First-principles data

DFT (r2SCAN) gives cubic HfFeSb [F4̄3m] (elements: Hf and Sb) an energy of the cheapest swap of Hf and Sb of 3.63 eV.